compound  symmetry  system  theory  remark  result
GaAs (gallium(III) arsenide)  F-43m  Cu_i at the Ga core of the vacancy-type Frank partial, Burgers vector b = 1/3⟨111⟩, dislocation line ∥ ⟨110⟩, stacking fault plane (111), most stable core found, defect spacing along the line 16.0 Å  HSE06 on r2SCAN geometries  the same calculation in r2SCAN missed its lab check in Si; includes the potential of a charged line, which depends on the cell  defect–dislocation binding energy for q = +1, positive for attraction 0.62 eV
Si (silicon)  Fd-3m  Ge_Si at a 60-degree perfect dislocation, Burgers vector 1/2⟨110⟩, line along ⟨110⟩, glide plane (111), core structure: glide set, with a 5/7 ring and its core atoms paired along the line, one defect per 15.4 Å of line  dielectric-dependent r2SCAN hybrid on r2SCAN geometries  the same calculation in r2SCAN missed its lab check  defect–dislocation binding energy for q = 0, positive for attraction 0.16 eV
SiC (silicon carbide)  P63mc  substitutional F on the C site at the Si core of the basal 90° Shockley partial dislocation, 4H polytype, Burgers vector 1/3⟨1-100⟩, line along ⟨11-20⟩, glide plane (0001), core structure: glide set, with the single-period reconstruction, one defect per 12.3 Å of line  HSE06 on r2SCAN geometries  the same calculation in r2SCAN missed its lab check in Si; the clean core has a lower form, which was corrected for  binding energy to the dislocation (positive = attractive) at a Fermi level 0.76 eV above the VBM 1.52 eV; binding energy to the dislocation (positive = attractive) at a Fermi level 2.61 eV above the VBM 3.05 eV
Ge (germanium)  Fd-3m  Mn dopant on the Ge lattice site at the Shockley partial with 90° between its line and Burgers vector, Burgers vector 1/6⟨112⟩, line along ⟨110⟩, glide plane (111), core structure: glide set, with the single-period reconstruction, one defect per 16.1 Å of line  r2SCAN meta-GGA  this method missed its lab check in Si; the clean core has a lower form, which was corrected for  binding energy to the dislocation (positive = attractive) at a Fermi level 0.02 eV above the VBM 1.06 eV; binding energy to the dislocation (positive = attractive) at a Fermi level 0.25 eV above the VBM 1.09 eV
InP (indium(III) phosphide)  F-43m  Fe_In at the P core of the 90° Shockley partial dislocation, Burgers vector 1/6⟨112⟩, line along ⟨110⟩, glide plane (111), core structure: glide set, with the double-period reconstruction, one defect per 16.7 Å of line  r2SCAN meta-GGA  this method missed its lab check in Si  defect–dislocation binding energy for q = 0, positive for attraction 0.23 eV
AlN (aluminum nitride)  P63mc  C replacing Al at a screw-type threading dislocation with a c-type Burgers vector, b = [0001], line direction [0001], lowest-energy core found, one defect every 10.0 Å along the line  HSE06 on r2SCAN geometries  the same calculation in r2SCAN missed its lab check in Si  binding energy to the dislocation (positive = attractive) at a Fermi level 1.8 eV above the VBM 5.70 eV; binding energy to the dislocation (positive = attractive) at a Fermi level 3.94 eV above the VBM 6.94 eV